crystal; method; Hf-F bond length in the first product (bond formed by the reaction) [Å]; Hf–F Mayer bond order in the first product (new bond); Hirshfeld charge of Hf in the first product [e]; r(H–I) for the bond formed in the second product [Å]; Mayer bond order of the second product's new hydrogen–iodine bond
the gas-phase protolysis HfFI3 + HF → HfF2I2 + HI; ωB97X-D3(BJ); 1.89; 1.05; 0.72; 1.61; 0.99